O_i point defect near the interface of a-Al₂O₃ on a-InGa₃Zn₂O₈ (6.9 Å into the amorphous InGa3Zn2O8 from interface 2, bonded to 2 O at charge +2, bonded to 1 Ga + 2 In at charge -2) was studied in DFT-HSE06 (remark: one site in one model; a metastable level; includes a wider rearrangement of the stack; the defect moves or rebonds away from this site; not converged with the cell's size; its depth differs with its charge; this method missed its lab check), where its 0/-1 trap level above the valence band edge of amorphous InGa₃Zn₂O₈ equals 1.98 eV, its Ec − E(0/-1), amorphous InGa₃Zn₂O₈ equals 0.88 eV, its 0/-1 trap level above the valence band edge of amorphous Al₂O₃ equals 1.56 eV, its Ec − E(0/-1), amorphous Al₂O₃ equals 3.88 eV, its -1/-2 trap level above the valence band edge of amorphous InGa₃Zn₂O₈ equals 1.34 eV and its Ec − E(-1/-2), amorphous InGa₃Zn₂O₈ equals 1.52 eV.